DFT results

orthorhombic Sn₆V₄Nb₂Y (C222) by LDA (remark: doubtful: it includes the strain energy of another functional's geometry) → formation energy referenced to the P6/mmm phases of YNb₆Sn₆ and YV₆Sn₆ 18.49 meV per atom